Computed values

formula	space group	functional	Ca-site bond length averaged over the 3 nearest neighbours [Å]
monoclinic CaCl2HgO2Pb	Cm	HSE06	2.374